According to DFT-r2SCAN, RhAsSe [Pca2_1, #29] has a formation energy of -0.67 eV per atom.
According to DFT-r2SCAN, YPtB4 [I4/mmm, #139] has a plasma frequency of 2.65 eV, a rms Fermi velocity of 4.20 ×10⁵ m/s, a resistivity times mean free path of 31.2 ×10⁻¹⁶ Ω m², a lowest plasma frequency of 2.48 eV, a highest plasma frequency of 2.95 eV and a resistivity times mean free path along best axis of 25.9 ×10⁻¹⁶ Ω m².
At the DFT-r2SCAN level, La2PtGa10 [I4/mmm, #139] shows a plasma frequency of 3.37 eV, a rms Fermi velocity of 6.23 ×10⁵ m/s, a resistivity times mean free path of 30.5 ×10⁻¹⁶ Ω m², a lowest plasma frequency of 2.33 eV, a highest plasma frequency of 3.78 eV and a resistivity times mean free path along best axis of 25.3 ×10⁻¹⁶ Ω m².
According to DFT-r2SCAN, Mn4Co8GaSi3 [R-3m, #166] has a states at the Fermi level per eV per atom of its element (Mn 3d) of 0.45, a states at the Fermi level per eV per atom of its element (Co 3d) of 0.36, a states at the Fermi level per eV per atom of its element (Ga 4s) of 0.018, a states at the Fermi level per eV per atom of its element (Ga 4p) of 0.14 and a states at the Fermi level per eV per atom of its element (Si 3p) of 0.15.
At the r2SCAN+U level, CuMg14ZnO16 [Pmmm, #47] shows an electrons per atom (filled shells, Cu 3d) of 9.2, a band centre from the valence band top (filled shells, Cu 3d) of -3.76 eV, an electrons per atom (filled shells, Zn 3d) of 9.9, a band centre from the valence band top (filled shells, Zn 3d) of -5.37 eV, an electrons per atom (filled shells, O 2p) of 5.5 and a band centre from the valence band top (filled shells, O 2p) of -2.96 eV.
According to DFT-r2SCAN, Sm3Co2Ge4 [C2/m] has a field gradient Vzz (Co) of 4.76 ×10²¹ V/m², a field gradient's asymmetry (Co) of 0.80, a quadrupole coupling size (Co) of 48.3 MHz and a highest NQR line (Co) of 9.66 MHz.
At the r2SCAN+rVV10 shifted to the HSE06 gap level, RbSnI2Br [P2_1/m, #11] shows a refractive index at 589 nm (at 23° from a) of 2.13, a refractive index at 589 nm (at 41° from c) of 2.27 and a refractive index at 589 nm (along b) of 2.27.
At the r2SCAN+SOC level, Cs4K3LiBr8 [R-3m, #166] shows a valence spin splitting of 0.00 meV, a valence spin splitting coefficient α of 0.00 eV Å, a conduction spin splitting of 0.00 meV and a conduction spin splitting coefficient α of 0.00 eV Å.
At the DFT-r2SCAN level, Mg2HfZr2 [I4/mmm, #139] shows a resistivity times mean free path along worst axis of 28.7 ×10⁻¹⁶ Ω m².
At the DFT-r2SCAN level, Zr6RhPd [R-3, #148] shows an electrons per atom (filled shells, Zr 4d) of 3.1, a band centre from the Fermi level (filled shells, Zr 4d) of -1.52 eV, an electrons per atom (filled shells, Rh 4d) of 8.2, a band centre from the Fermi level (filled shells, Rh 4d) of -2.79 eV, an electrons per atom (filled shells, Pd 4d) of 9.1 and a band centre from the Fermi level (filled shells, Pd 4d) of -3.44 eV.
At the GW (G₀W₀@r2SCAN) level, LaBiO3 [R-3] shows a calculated least direct gap of 4.31 eV, a quasiparticle weight at valence top of 0.76, a quasiparticle weight at conduction bottom of 0.82, a calculated band gap with spin-orbit coupling of 4.14 eV and a calculated least direct gap with spin-orbit coupling of 4.14 eV.
At the DFT-r2SCAN level, MnRhIr4 [C2/m, #12] shows a sizes of spin moments (with spin-orbit coupling, Mn) of 3.51 μB.
According to r2SCAN+U, wolframite-type NiMoO4 [P2/c] has a density of 5.69 g/cm³.
According to DFT-r2SCAN, Zn2VN3 [Cmc2_1, #36] has a hole mass (along a) of 0.69 m_e, a hole mass (along b) of 1.7 m_e and a hole mass (along c) of 2.4 m_e.
At the DFT-r2SCAN level, Mn4Pt15Zn [P4/mmm, #123] shows a nearest neighbours (Mn–Pt) of 2.75 Å, a nearest neighbours (Pt–Pt) of 2.75 Å and a nearest neighbours (Pt–Zn) of 2.75 Å.
According to DFT-HSE06, KAgPuCl6 [P-31c, #163] has a calculated band gap of 1.90 eV.
According to DFT-r2SCAN, Co2PdRhSe6 [R3, #146] has a volume of 18.2 Å³ per atom.
At the r2SCAN+rVV10 level, C21H21ClSn [R3, #146] shows a formation energy of -0.05 eV per atom.
According to DFT-r2SCAN, Sc3Hf [Pmm2] has a bulk modulus of 67 GPa.
At the r2SCAN+U shifted to the HSE06 gap level, Co3Mn(PO4)4 [Pm, #6] shows a calculated onset above band gap of 0.13 eV, an onset of direct absorption at 10 per μm of 2.74 eV, a direct absorption at 589 nm of 0.00 per μm and an efficiency of an ideal solar cell 0.5 μm thick by direct absorption of 14.0 %.
According to DFT-r2SCAN, Y4ZnGa3 [Pmm2, #25] has a mean Bader basin volume (Y) of 18.2 Å³, a mean Bader basin volume (Zn) of 28.6 Å³ and a mean Bader basin volume (Ga) of 29.9 Å³.
According to DFT-r2SCAN, Tl2SrCr2O8 [R-3m, #166] has a bulk over shear modulus of 5.17, a longitudinal sound speed of 2.92 km/s, a transverse sound speed of 1.14 km/s, a mean sound speed of 1.30 km/s, a Debye temperature of 154 K and a minimum lattice thermal conductivity of 0.46 W/(m K).
At the r2SCAN+rVV10 level, arsenic(III) oxide (As2O3) [C2, #5] shows an energy above hull of 15 meV/atom, a cohesive energy of 4.22 eV/atom and a density of 3.98 g/cm³. Experimentally, As2O3 (cubic, Fd-3m) has a density of 3.86 g/cm³. Experimentally, As2O3 (phase not stated) has a cohesive energy of 4.16 eV per atom (heats of formation).
According to DFT-r2SCAN, Mg5Pt6Sn [Cmmm, #65] has a states at the Fermi level per eV per atom of its element (Pt 5d) of 0.14, a states at the Fermi level per eV per atom of its element (Sn 5s) of 0.064 and a states at the Fermi level per eV per atom of its element (Sn 5p) of 0.39.